DFT results

According to DFT-r2SCAN, CoB (Cmcm) has a formation energy per atom of -0.3 eV atom⁻¹.
At the r2SCAN+SOC level, Ta2VPt (P4/mmm) shows a formation energy per atom of -0.4 eV atom⁻¹.